CaLaMnNbO$_{6}$ (Pc, #7), (010) surface, on: cation | r2SCAN+U | adsorption energy of H on a metal or metalloid ion 0.22 eV